DFT results

We ran MACE-MPA-0 (machine-learned potential) on Pt$_3$Mo in R$\bar{3}$m, no. 166 and found that its ΔH$_f$ is -0.2 eV atom⁻¹.